ScAg2AsSe4 in Imma was studied in PET-MAD-S 1.6 (machine-learned potential), where its atomic volume equals 21.8 Å³ per atom. NbSeS in P-3m1 (P-3m1 order with 12% unlike pairs) was studied in rev-vdW-DF2, where its theoretical bandgap equals 0.00 eV. AsS2 in C2/m was studied in PBEsol+D3(BJ), where its theoretical lowest direct bandgap equals 1.394 eV. Within MACE-MPA-0 (machine-learned potential), Ni5Mn2Si in Pbam is found to have a formation energy per atom of -0.28 eV atom⁻¹.